hafnium titanium zirconium oxide HfTiZr₂O₈ (space group C222, orthorhombic) by DFT-PBE (remark: doubtful: the cell and its end members may not have kept one structure) -> enthalpy of mixing ΔH_mix from the I4̄m2 end members HfZrO₄ and TiZrO₄ 3.347 meV per atom